r2SCAN+U predicts that the (11-1) surface of NiSb2F8 (C2/c) (ending in half a plane of F over Sb, from the bulk band edges) has an IP of 8.69 eV.